According to r2SCAN+U+rVV10, the (110) surface of Li2Mn2Si2O7 (Ama2) has a surface formation energy of 1.2 J m⁻². According to r²SCAN, Sr3Ag4Ga4 (101) (No. 71) has a surface formation energy of 0.8 J m⁻². According to r²SCAN, Nb4CoSi (211) (No. 124) (spin-paired calculation) has a surface formation energy of 2.5 J m⁻². At the r²SCAN level, the (101) surface of Sr3Zr2O7 (I4/mmm) (remark: perhaps lowered by a distortion) shows a surface formation energy of 1.0 J m⁻². According to r²SCAN, BaLa2O2 (105) (No. 139) has a surface formation energy of 0.5 J m⁻². At the r²SCAN level, ordered AgGa0.5Al0.5Te2 (102) (No. 82) shows a surface formation energy of 0.3 J m⁻². According to r²SCAN, MnPt (102) (No. 123) has a surface formation energy of 2.1 J m⁻². According to r2SCAN+rVV10, InTa3O9 (102) (No. 11) has a surface formation energy of 1.2 J m⁻². According to r2SCAN+rVV10, Bi3SbSe6 (10-1) (No. 11) has a surface formation energy of 0.3 J m⁻². According to r²SCAN, PtIn6Ga2O8 (331) (No. 225) has a surface formation energy of 0.8 J m⁻². At the r2SCAN+rVV10 level, the (010) surface of ZnIn3AsSe4 (P1) shows a surface formation energy of 0.6 J m⁻². According to r²SCAN, InGe3C3N (013) (No. 6) has a surface formation energy of 2.0 J m⁻². According to r²SCAN, LaNi4Cu (10-10) (No. 187) has a surface formation energy of 1.7 J m⁻². According to r²SCAN, La4Zn2O (001) (No. 139) has a surface formation energy of 0.8 J m⁻². According to r²SCAN, AgIn2AsS2 (001) (No. 119) (remark: may be polar) has a surface formation energy of 1.0 J m⁻². According to r²SCAN, YVB4 (010) (No. 55) has a surface formation energy of 2.8 J m⁻². At the r2SCAN+U level, the (21-31) surface of MnAs2O6 (P-31m) shows a surface formation energy of 1.2 J m⁻². At the r²SCAN level, MgFeGaO4 (110) (No. 91) shows a surface formation energy of 1.4 J m⁻². At the r²SCAN level, monazite-type SrCrO4 (011) (spin-paired calculation) shows a surface formation energy of 0.4 J m⁻². At the r2SCAN+rVV10 level, the (100) surface of Ag2GaAlS4 (I-4) shows a surface formation energy of 1.0 J m⁻². According to r²SCAN, the (010) surface of GaGeBr (Cmcm) has a surface formation energy of 0.0 J m⁻². According to r²SCAN, TiVGaN (10-12) (No. 186) has a surface formation energy of 2.0 J m⁻². At the r²SCAN level, Ti5O2 (100) (No. 15) shows a surface formation energy of 2.1 J m⁻². At the r²SCAN level, Ti3Co4Zn (11-20) (No. 166) shows a surface formation energy of 2.4 J m⁻².